When Ti-alloyed polar Pca2₁ Hf₀.₅Zr₀.₅O₂ with Ti on 12.5% of cation sites ((111) film, equibiaxial strain -2%, one SQS realization, cell contents Hf₁₄Zr₁₄Ti₄O₆₄) is calculated with r2SCAN+rVV10, the average Bader charge of Ti is 2.36 e, the average Bader charge of Hf is 2.72 e, the average Bader charge of Zr is 2.69 e and the average Bader charge of O is -1.33 e.